InGaS2Se (Cm), (010) surface, 3.8 Å film by TM (remark: doubtful: it includes the strain energy of another functional's geometry) => surface energy 0.38 J/m²
Y5ScAl4 (P4/mmm), neutral Sc vacancy, 40-atom cell, from the pure elements by DFT-LDA (remark: doubtful: it includes the strain energy of another functional's geometry) => defect formation energy 1.86 eV
SrNiGe3 (I4mm), (100) facet, 4.3 Å thin film by HSE => density of states within about 0.2 eV of the Fermi level 0.477 states/eV per atom
SrAuBi (P6_3mc), (11-20) facet, 4.8 Å thin film by GGA-PBEsol => electron affinity 3.21 eV
Y8As4PSe3 (R-3m) by r2SCAN+SOC => density of states within about 0.4 eV of the Fermi level 0.285 states/eV per atom
BaCa2Mg (P4mm), (110) facet, 5.8 Å thin film by GGA-PBEsol => work function 2.65 eV
hafnon (HfSiO4), Si-site Ru (Ru_{Si}), 1 out of 8 by HSE => lattice constant a 6.604 Å, lattice constant c 6.051 Å, mean distance from the doped site to its 4 nearest neighbours 1.839 Å, change in volume per atom 1.938 %
Ca2ZnO3 (Immm) by HSE => energy of formation -2.42 eV per atom
ordered Ge0.0625Si0.9375 (Amm2), neutral He interstitial (He_{i}), 32-atom simulation cell by PBE0@PBE => computed widest gap near the Fermi level 1.731 eV, computed gap between filled and empty levels 1.731 eV
Ta2MoAlN2 (P4/nmm) by GGA-PBEsol => density of states within about 0.4 eV of the Fermi level 0.318 states/eV per atom
Ti3AlN2 (P6_3/mmc), neutral vacancy on the N sublattice (V_{N}), 48-atom simulation cell, with respect to the elemental phases by r2SCAN+rVV10 => defect formation energy 4.05 eV
ordered Ta0.5Nb0.5C (R3m) by DFT-LDA (remark: doubtful: it includes the strain energy of another functional's geometry) => energy of formation -0.70 eV per atom
CsKOs2F12 (R-3m) by mBEEF => largest spin moment on one atom 2.266 μB, energy of mixing from CsOsF6 and KOsF6 in the R-3m structure 6.253 meV/atom
PbPoMnO6 (P312), neutral O self-interstitial (O_{i}), 27-atom simulation cell by r²SCAN => computed widest gap near the Fermi level 0.266 eV, computed gap between filled and empty levels 0.000 eV
InAl4As3Sb2 (C2), (100) surface, 9.4 Å film by GGA-PBEsol => electron affinity 4.25 eV
LiCaGaN2 (P2_1/c), N-site As (As_{N}) (site 2 of 2), 1 out of 16 by DD-RSH-CAM => computed widest gap near the Fermi level 3.453 eV, computed gap between filled and empty levels 3.453 eV